DFT results

formula; symmetry; case; experiment; functional; remark; result
the reaction Ru(CH3)* + O* → Ru(CH2)* + OH* on Ru(0001); -; -; -; rev-vdW-DF2; this method missed its lab check; Ea relative to separately adsorbed reactants 1.43 eV
α-cristobalite SiO2(101) with 4.9 single silanols per nm²; -; "etch step (*CH2)(*O)2SiF + HF(g) + HF(g) → (*O)2SiF2 + *CH3 + HF(g) (HF breaking the Si-C back bond, with a second HF as the proton's relay; CH2 in place of one of the site's O neighbours), 1.63 nm² cell"; -; r2SCAN+rVV10; other bonds change too; "new Si–F bond length in the product 1.57 Å; new C–H bond length in the product 1.08 Å"
the reaction AlHI2* → AlI2* + H* on Al-terminated Al3Ti(110); -; -; -; r2SCAN+rVV10//rev-vdW-DF2; this method puts whole depositions too far uphill; energy of reaction with all species adsorbed separately 0.04 eV
polar orthorhombic (Pca21) HfO2 with Sc on 6.25% of the cation sites and compensating vacancies on 1.56% of the O sites; -; (001) film at -2% biaxial strain, one quasi-random Hf30Sc2O63 cell; -; r2SCAN+rVV10; -; "density 10.384 g/cc; effective infrared-active mode frequency 329 cm^-1"
amorphous indium gallium zinc oxide (In:Ga:Zn = 1:4:1 in atomic ratio) with interstitial hydrogen; -; structure 7, 174 atoms per cell, EF = EC, μ = ½E(H2); -; r²SCAN; "a learned potential made the glass; the activation energy is too high, to judge by measurements"; sum of the lowest formation energy and the long-range migration barrier, charge +1 0.43 eV
free-standing α-Al2O3(0001) slab (corundum, R-3c) with 8 cation layers; -; indexed with a = 4.8 Å, b = 4.8 Å, c = 13.0 Å, coverage of 1 HF per 20 Å² on each surface; -; r2SCAN+rVV10; "not checked against measurements; sensitive to the arrangement of H"; "magnitude of the vacuum-level offset between the two faces 0.00 eV; ionisation energy change ΔIE from the bare film (bulk band-edge reference, two-face average) 2.98 eV"
SiBrCl3 adspecies on the Si termination of TaSi2(10-12); -; -; -; RPBE//rev-vdW-DF2; the same calculation in rev-vdW-DF2 missed its lab check; "Ead (negative = bound) 0.24 eV; formation energy relative to HCl(g), SiH4(g), HBr(g) and H2(g) -2.48 eV"
the reaction MoO(NH2)Cl4* → MoO(NH2)Cl3* + Cl* on Mo/N-terminated β-Mo2N(001); -; -; -; rev-vdW-DF2; this method missed its lab check; activation barrier relative to the adsorbed reactant 0.07 eV
titanium tin carbide MAX phase; P63/mmc, No. 194; -; a = 3.163, c = 13.679 Å (211 MAX phase); RPBE; -; "unit-cell parameter a 3.1973 Å; lattice parameter c 13.9156 Å"
the reaction AlH(N(CH3)2)2* → Al(N(CH3)2)2* + H* on Al-terminated Al3Ta(110); -; -; -; r2SCAN+rVV10//rev-vdW-DF2; this method puts whole depositions too far uphill; energy of reaction with all species adsorbed separately 0.86 eV
low-density amorphous InGaZnO4 (5.24 g/cm³); -; O atom (bonded to 2 In and 1 Ga at 1.85 to 2.10 Å), pristine, quenched model 8; -; r²SCAN; "such values missed their lab check; a learned potential made the glass"; "¹⁷O quadrupole coupling C_Q (eQV_zz/h) 5.05 MHz; electric field gradient asymmetry parameter 0.44"
dissociation of adsorbed SiIN(CH3)2 into adsorbed N(CH3)2 and SiI on the Si-terminated C54 TiSi2(111) surface; -; -; -; rev-vdW-DF2; -; "N-Si separation at the saddle point for the dissociating bond 2.15 Å; abs(ν_imag) at the TS, rigid slab 24 cm^-1; q_Bader(ads) at the TS -0.78 e; ΔE_ZPE‡ for the forward reaction -0.02 eV"
reaction Ti(CH3CH(CH3)O)(CH3C(CH3)O)* → Ti(CH3CH(CH3)O)* + CH3C(CH3)O* on N/Ti-terminated TiN(100); -; -; -; harmonic transition-state theory on rev-vdW-DF2; this method missed its lab check on barriers; "log10 k_fwd (s⁻¹) at 200 °C -12.2; log10 k_fwd (s⁻¹) at 300 °C -7.3; log10 k_fwd (s⁻¹) at 400 °C -3.9; log10 of the reverse rate constant in s⁻¹ at 300 °C, per site at unit coverages 10.1"
(2×1)-reconstructed Si(100) surface with each dimer atom capped by a single Cl; -; "etch step (*Ge)2(*GeCl)SiCl + HCl(g) → (*Ge)(*GeCl)SiCl2 + *GeH (HCl breaking the Si-Ge back bond; Ge in place of three of the site's Si neighbours), computational cell spanning 1.18 nm² in the surface plane"; -; HSE06-D3(BJ)//r2SCAN+rVV10; its k-points omit Γ, so the gap may be too wide; "calculated thin-slab energy gap before the reaction step, taking surface states into account 1.95 eV; highest occupied orbital energy of the initial slab on the absolute vacuum scale -6.55 eV; lowest unoccupied orbital energy of the initial slab on the absolute vacuum scale -4.60 eV; calculated HOMO–LUMO gap of the thin slab at the transition state, including surface states 1.95 eV; calculated HOMO–LUMO gap of the thin slab with the reaction products adsorbed, including surface states 2.03 eV"
a free-standing (100) film of 6 cation layers cut from antipolar orthorhombic (Pbca) Hf0.5Zr0.5O2; -; indexed on a 10.0 × 5.2 × 5.1 Å cell, Hf and Zr in alternate planes, with 4 H2O taken up on each face per 27 Å² cell; -; one-shot HSE06 on r2SCAN+rVV10 orbitals and geometries; "not checked against measurements; some molecules are loosely bound and turn easily; sensitive to the arrangement of H; the k-mesh can miss a band edge"; depth of the bulk conduction band minimum below the mean vacuum level of the two faces 2.99 eV
reaction [MnF2(H2O)4] ⇌ [MnF2(OH)(H2O)]⁻ + 2 H2O + H⁺ in aqueous solution; -; -; -; PBE0-D3(BJ)/SMD//B3LYP-D4 with no outer waters and a literature proton hydration energy; "the same calculation in ωB97M-V/SMD missed its lab check; the method's mean absolute error on like measurements is 4.1 log units"; −log₁₀ Ka (T = 25 °C) 11.6